According to GGA-PBEsol, chalcopyrite CdSnAs2 (space group I-42d) (-1% biaxial strain in the (100) plane) has a softest optical mode frequency at q = 0 (negative if unstable) of 38.05 1/cm.

At the HSEsol level, IrPt (space group Pmma) shows a calculated band gap of 0.00 eV.

According to GW (G0W0 from r2SCAN), K3RbGe2As4 (space group Cm) has a calculated band gap of 1.96 eV.

According to GGA-PBEsol, PtAg₃ (space group C2/m) has a bulk modulus B_0 of 154 GPa.